HSE06 hybrid DFT predicts that monoclinic AlCu2GaO4 (space group Pc, no. 7) has a total magnetic moment per atom of 0.00 μ_B/atom.

r2SCAN meta-GGA gives monoclinic BiO4Sc (space group P2/c, no. 13) a total magnetic moment per atom of 0.00 μ_B/atom.

r2SCAN meta-GGA gives tetragonal As4Ga4TeZn (space group I-4, no. 82) a total magnetic moment per atom of 0.00 μ_B/atom.

r2SCAN meta-GGA predicts that cubic Ga2OTi6 (space group Fm-3m, no. 225) has a total magnetic moment per atom of 0.00 μ_B/atom.

r2SCAN meta-GGA gives orthorhombic CaMgS2 (space group Pmmn, no. 59) a total magnetic moment per atom of 0.00 μ_B/atom.

HSE06 hybrid DFT gives rhombohedral B4In2MgO12Ti (space group R-3, no. 148) a total magnetic moment per atom of 0.00 μ_B/atom.

r2SCAN meta-GGA predicts that TaW4GeB2 (space group I4/mcm) has a total magnetic moment per atom of 0.00 μ_B/atom.

r2SCAN meta-GGA predicts that cubic Ca3Pd4Sn13 (space group Pm-3n, no. 223) has a total magnetic moment per atom of 0.00 μ_B/atom.

DFT (PBEsol) predicts that Sr3NiCu2 (space group Cmcm) has a total magnetic moment per atom of 0.00 μ_B/atom.

r2SCAN+rVV10 gives trigonal InSe (space group P3m1, no. 156) a total magnetic moment per atom of 0.00 μ_B/atom.

r2SCAN+rVV10 predicts that Mg2ZnWN4 (space group Pmn21) has a total magnetic moment per atom of 0.00 μ_B/atom.

rev-vdW-DF2 predicts that Cu2WTe4 (space group P-421c) has a total magnetic moment per atom of 0.00 μ_B/atom.

r2SCAN meta-GGA gives Zr2TcFe (space group Fm-3m) a total magnetic moment per atom of 0.00 μ_B/atom.

r2SCAN+rVV10 predicts that trigonal AlSe2 (space group P-3m1, no. 164) has a total magnetic moment per atom of 0.00 μ_B/atom.

r2SCAN meta-GGA gives thortveitite-type Ge2O7Sc2 a total magnetic moment per atom of 0.00 μ_B/atom.

r2SCAN+rVV10 predicts that hexagonal CuISiSr2 (space group P63/mmc, no. 194) has a total magnetic moment per atom of 0.00 μ_B/atom.